Computed values

| Compound | Space group | System | Theory | Result |
|---|---|---|---|---|
| Al | Fm-3m, No. 225 | F-O pair (F off-centre on a vacant Al site and interstitial O), 108-site cell, pair separation 2.33 Å, 2 common host neighbours, F with 3 and O with 4 Al neighbours | r2SCAN | minimum O-Al distance 1.86 Å |
| O interstitial at the Σ5 (310)[001] symmetric tilt GB of L12 Al3Sc | - | solute concentration per unit boundary area: 0.95 nm⁻² | r2SCAN | shortest O–Al interatomic distance 1.80 Å; shortest O–Sc interatomic distance 2.05 Å; expansion normal to the boundary relative to the clean boundary 0.04 Å |